Computed values

At the rev-vdW-DF2 level, Ti(CH3)Cp adsorbed on N/Ti-terminated TiN(100) shows a shortest Ti–N bond length between adsorbate and surface of 1.93 angstrom, a shortest bond from adsorbate Ti to surface Ti of 2.89 angstrom, a shortest C–Ti bond length between adsorbate and surface of 2.43 angstrom, a largest Ti-C bond length inside the adsorbate of 2.43 angstrom and a longest intra-adsorbate C-C bond length of 1.44 angstrom.